DFT results

[r²SCAN+rVV10] otherwise H-covered Si(001)-2×1 with rebonded SB steps, reaction GeH3C4H9(g) → GeH2C4H9* + H* (dissociative adsorption) at two neighbouring rebonded atoms at a step's foot (bare Si and bare Si), 4.73 nm² cell: change in zero-point energy on adsorption, before reaction = -0.01 eV, ZPE correction to the reaction energy, separated reactants → product = 0.02 eV
[r²SCAN+rVV10] unmodified (-111) face of monoclinic-phase HfO2, etch step *HfF2 + *O + HF(g) → *HfF2-F + *O-H (HF splitting its H-F bond; once the site has reacted with 2 HF), surface area of 1.31 nm² per cell: ZPVE correction to the adsorption energy before reaction = 0.06 eV
[r²SCAN+rVV10] hydroxylated (101) surface of α-cristobalite SiO2, 4.9 OH nm⁻², all single silanols, reaction O-Mo(NtBu)2(NMe2)* + H → O-Mo(NtBu)2(NMeCH2)* + H2 (hydrogen abstraction by a radical; following O-H* + Mo(NtBu)2(NMe2)2 → O-Mo(NtBu)2(NMe2)* + HNMe2; the grafted Mo is bonded to one O of the surface), A = 1.63 nm² per surface cell: change in zero-point energy on adsorption, before reaction = 0.01 eV, ΔE_ZPE of the overall reaction, from separated reactants to separated products = -0.07 eV
[r²SCAN+rVV10] hydroxylated β-Ga2O3(010), with 5.8 terminal OH and 5.8 bridging OH per nm², reaction O-H* + SnCl4 → O-SnCl3* + HCl (first ligand exchange), 1.37 nm² cell: change in zero-point energy on adsorption, before reaction = 0.04 eV, ΔE_ZPE of the overall reaction, from separated reactants to separated products = -0.11 eV
[r²SCAN+rVV10] Si0.5Ge0.5(100)-(2×1) slab with every dimer atom bonded to a single H, etch step (*Si)2(*SiH)GeH + HCl(g) → (*Si)2GeHCl + *SiH2 (HCl breaking the Ge-Si dimer bond), one Ge at the site coordinated before the step to H at 1.54 Å and Si at 2.40, 2.41 and 2.44 Å, 1.22 nm² simulation cell (remark: one random arrangement of the alloy): ZPVE correction to the adsorption energy before reaction = 0.03 eV, ZPE correction to the reaction energy (separated reactants → product) = 0.06 eV
[r²SCAN+rVV10] GaN(0001), with three F for every four top Ga atoms, etch step *GaF + HF(g) → *GaF-F + H (on 1 N) (HF splitting its H-F bond), N site with initial N–Ga bond lengths of 1.95, 1.95, 1.95 and 1.97 Å, cell area 1.05 nm² (remark: the polar slab has an unscreened field): ZPVE correction to the adsorption energy before reaction = 0.05 eV, ZPE correction to the reaction energy (separated reactants → product) = 0.11 eV
[r²SCAN+rVV10] clean Ge(001)-2×1, reaction SiH2Cl2(g) → SiH2Cl* + Cl* (dissociative adsorption; the two halves go to facing atoms of two dimer rows) at whichever two nearby dimer atoms give the lowest path (bare Ge and bare Ge), 2.56 nm² cell: change in zero-point energy on adsorption, before reaction = 0.01 eV, ZPE correction to the reaction energy, separated reactants → product = 0.01 eV
[r²SCAN+rVV10] TiN(111), with a full layer of NH in the places of the next N, reaction N-H* + Hf(NMe2)4 → N-Hf(NMe2)3* + HNMe2 (first ligand exchange), A = 0.93 nm² per surface cell: change in zero-point energy on adsorption, before reaction = 0.00 eV, ΔE_ZPE of the overall reaction, from separated reactants to separated products = 0.06 eV